Q: What does GGA-PBEsol give for GaAl3P2As2 in C2?
A: The formation energy per atom is -0.46 eV/atom.

Task: estimate the r²SCAN result for Ge6Si3C in I-4m2.
Answer: formation energy per atom 0.25 eV/atom

Task: estimate the HSE result for Y2AuZn in Fm-3m (remark: doubtful: it includes the strain energy of another functional's geometry).
Answer: formation energy per atom -0.64 eV/atom

Task: estimate the r²SCAN result for LiScNbCoCu2Al3 in Pm.
Answer: formation energy per atom -0.24 eV/atom